DFT results

With DFT (LDA), we obtain for Ti-site vanadium in 1T-TiS₂ (under +1% of biaxial strain in the (0001) plane, 1 in 9) (remark: doubtful: it includes the strain energy of another functional's geometry) an energy of substitution of 1.72 eV.
Calculations on Nb-site W in ordered LiTa₀.₅Nb₀.₅O₃ (R3) (1 in 4) with DFT-PBE (remark: doubtful) yield an energy of substitution of 2.83 eV.
With DFT (r2SCAN), we obtain for Mg-site Cu in cubic double perovskite Ba₂MgWO₆ (1 in 4) an energy of substitution of 5.35 eV.
With DFT (r2SCAN), we obtain for N-site Se (site 2 of 2) in β-Si₃N₄ (P6₃/m) (1 in 16) (remark: doubtful: it includes the strain energy of another functional's geometry) an energy of substitution of 7.10 eV.
With PET-OMAD-S (machine-learned potential), we obtain for C-site B (site 5 of 5) in TaSi₄C₅ (P3m1) (1 in 20) an energy of substitution of 1.05 eV.
Calculations on Mo-site Cr in ordered Mo₀.₅W₀.₅S₂ (P-6m2) (1 in 4) with DFT (LDA) (remark: doubtful) yield an energy of substitution of 0.83 eV.
Calculations on Al substituting for Hg in beta-HgS (F-43m) (1 in 16) with DFT (LDA) (remark: doubtful) yield an energy of substitution of -1.61 eV.
With SevenNet-l3i5 (machine-learned potential), we obtain for Cd substituting for In in ScInSi2O7 (C2) (1 in 4) an energy of substitution of 1.98 eV.
Calculations on Bi-site Hf in BiRuO₃ (R3c) (1 in 6) with RPBE (remark: doubtful: it includes the strain energy of another functional's geometry) yield an energy of substitution of -5.38 eV.
Calculations on Se-site vanadium in glaserite-type K₁.₅Na₀.₅SeO₄ (P-3m1) (1 in 6) with r2SCAN+D3(BJ)-ATM yield an energy of substitution of -3.77 eV.
Calculations on As substituting for Se in HfSe2 (P-3m1) (under -0.75% of biaxial strain in the (0001) plane, 1 in 18) with MS2 (remark: doubtful: it includes the strain energy of another functional's geometry) yield an energy of substitution of 2.16 eV.
With PET-OMat-S (machine-learned potential), we obtain for In substituting for Sn in ilmenite-type ZnSnO3 (R-3) (1 in 8) an energy of substitution of 1.39 eV.
With PET-OMat-S (machine-learned potential), we obtain for Al-site Cd (site 3 of 3) in ordered Ga₀.₂₅Al₀.₇₅As (R3m) (1 in 12) an energy of substitution of 1.28 eV.
With DFT-PBEsol, we obtain for Ge substituting for Bi in NdBi2O4Br (P4/mmm) (1 in 8) an energy of substitution of 0.42 eV.
Calculations on Br substituting for Se (site 3 of 3) in Ta2SSe3 (P3m1) (1 in 12) with PBE+D3(BJ) yield an energy of substitution of -0.56 eV.
With DFT (LDA), we obtain for Sn-site Al in ordered Sn₀.₂₅Ge₀.₅Si₀.₂₅O₂ (C2/m) (1 in 4) (remark: doubtful: it includes the strain energy of another functional's geometry) an energy of substitution of -3.13 eV.
Calculations on Se-site Sb (site 2 of 2) in SnPt₃S₆Se₂ (P3m1) (1 in 6) with PBE+D3(BJ) yield an energy of substitution of 0.48 eV.
With PET-MAD-S 1.6 (machine-learned potential), we obtain for P substituting for C (site 1 of 6) in SnSi5C6 (P3m1) (1 in 18) an energy of substitution of 0.68 eV.
With PET-OMat-S (machine-learned potential), we obtain for Si-site Ge in sinoite (Si₂N₂O) (1 in 12) an energy of substitution of 2.82 eV.
With MACE-MPA-0+D3(BJ) (machine-learned potential), we obtain for Ge-site B in BaHgGeSe₄ (Ama2) (1 in 4) an energy of substitution of 0.99 eV.
With PET-MAD-S 1.6+D3(BJ) (machine-learned potential), we obtain for S-site Br (site 4 of 4) in ordered W₀.₂₅Mo₀.₇₅S₂ (Pmm2) (1 in 16) an energy of substitution of 1.00 eV.
With PET-OMat-S (machine-learned potential), we obtain for C-site Cl (site 2 of 3) in ZrTa₄C₅ (R-3m) (1 in 20) an energy of substitution of 2.39 eV.
With DFT-PBEsol, we obtain for Ti-site Nb in TiSi₂O₆ (C2) (1 in 4) an energy of substitution of 2.76 eV.
Calculations on W substituting for Zr in Zr3O (P6322) (1 in 18) with DFT (LDA) (remark: doubtful: it includes the strain energy of another functional's geometry) yield an energy of substitution of 1.86 eV.
With DFT-PBE, we obtain for Ag substituting for Mg (10-fold site) in Mg4GaBi (R-3m) (1 in 16) (remark: doubtful: it includes the strain energy of another functional's geometry) an energy of substitution of 0.06 eV.
Calculations on Zn-site Cu (4-fold site) in Co₃Zn₂O₈ (P6₃mc) (1 in 4) with DFT-PBEsol yield an energy of substitution of 2.08 eV.
With DFT (LDA), we obtain for Bi-site Se in Li₃Bi (P6₃/mmc) (1 in 6) an energy of substitution of -0.74 eV.
With PBE+D3(BJ), we obtain for O substituting for N (site 6 of 8) in SiGe5N8 (Cc) (1 in 16) (remark: doubtful: it includes the strain energy of another functional's geometry) an energy of substitution of -0.22 eV.
With SevenNet-l3i5+D3(BJ) (machine-learned potential), we obtain for S-site As (site 1 of 3) in ordered SnS₀.₇₅Se₁.₂₅ (Pm) (1 in 6) an energy of substitution of 1.23 eV.
Calculations on N-site B (next to 3 Hf and 3 Zr) in ordered Hf₀.₂₅Zr₀.₇₅N (P-6m2) (1 in 16) with DFT-PBE (remark: doubtful) yield an energy of substitution of 2.83 eV.
With DFT-PBEsol, we obtain for B-site Si in GaAlBAs₃ (C222₁) (1 in 4) (remark: doubtful: it includes the strain energy of another functional's geometry) an energy of substitution of 0.35 eV.
Calculations on Cd-site Al (next to 4 Br and 2 S) in CdSbS₂Br (C2/m) (1 in 6) with WC (remark: doubtful: it includes the strain energy of another functional's geometry) yield an energy of substitution of -0.20 eV.